Simulation summary

C12H14Ru in P212121, at 4.5 GPa; HISS; calculated band gap 4.26 eV